[WC] tetragonal InCaSr₂N (space group P4/mmm, tetragonal): DOS near EF (about ±0.2 eV) = 0.951 states/eV per atom
[DFT-PBEsol] Ba2Cd2O2SeTe (space group P3m1): directionally averaged hole effective mass (harmonic mean) = 0.341 m_0, Hill shear modulus = 20.01 GPa, aggregate Young's modulus Y (VRH) = 52.56 GPa, elastic constant C11 = 84.21 GPa, elastic constant C12 = 45.34 GPa
[PET-MAD-S 1.6 (machine-learned potential)] cubic AuLi₄Cl₃ (space group Pm3̄m, cubic): bulk modulus B = 32 GPa
[DFT (LDA)] monoclinic ZrSe₃ (space group P2₁/m, monoclinic), -2% axial strain in the [010] direction (remark: doubtful: the gap is so narrow that the bands may be crossed or inverted): theoretical bandgap = 0.06 eV [measured: unstrained ZrSe3 (ZrSe3 type, P21/m): optical gap = 1.25 eV]
[OFR2] Ba2HgAuAs2 (space group P-6m2): formation energy from the elements = -0.85 eV per atom
[DFT (r2SCAN)] YWN3 (space group Pm), -1.2% biaxial strain in the (001) plane: strain energy = 3.713 meV/atom, average in-plane normal stress (+ tensile, − compressive) = -3.077 GPa
[WC] tetragonal VNbTi₄Si₄ (space group P4/m, tetragonal): DOS near EF (about ±0.4 eV) = 0.571 states/eV per atom
[PET-OMat-S (machine-learned potential)] As2Te2Se (space group P21/m): lowest zone-centre optic mode frequency (negative when imaginary) = 29.81 cm⁻¹
[hybrid DFT (HSE06)] trigonal In₃CuCo (space group P3m1, trigonal), (112̄0) biaxial strain, ε = +1%: DOS near EF (about ±0.2 eV) = 0.302 states/eV per atom
[DFT (r2SCAN)] tetragonal Al₂InZn₂ (space group I4/mmm, tetragonal): ρ(300 K) = 7.8 micro-ohm cm
[MACE-MPA-0 (machine-learned potential)] CaNi3Al2 (space group P6/mmm): formation energy from the elements = -0.47 eV per atom
[r2SCAN+D3(BJ)] trigonal Bi₂In₂Se₅ (space group P3̄m1, trigonal): a = 4.163 Å, c lattice constant = 16.22 Å, mass density = 7.112 g/cc, nearest-neighbor distance averaged over all atoms = 2.875 Å, shortest Bi nearest-neighbour distance = 2.846 Å, longest Bi bond length in the first coordination shell = 3.109 Å
[PET-OMAD-S+D3(BJ) (machine-learned potential)] tetragonal Zn₂Hg₂BeSe₅ (space group I4̄m2, tetragonal), +1.2% axial strain in the [100] direction: strain energy = 0.628 meV/atom, stress along the uniaxial loading direction (positive for tension) = 0.749 GPa
[DFT (r2SCAN)] monoclinic ordered BaMg₀.₅Cd₀.₅ZnSe₃ (space group C2/m, monoclinic): formation energy from the elements = -1.41 eV per atom
[hybrid DFT (HSE06)] tetragonal Ag₂CaGe₂ (space group I4/mmm, tetragonal), +1% axial strain in the [110] direction (remark: without LO-TO splitting): highest phonon wavenumber at q = 0 (without LO–TO splitting) = 263 cm⁻¹
[BEEF-vdW] ScSb2S4Br (space group C2/m): V/N = 25.9 A^3/atom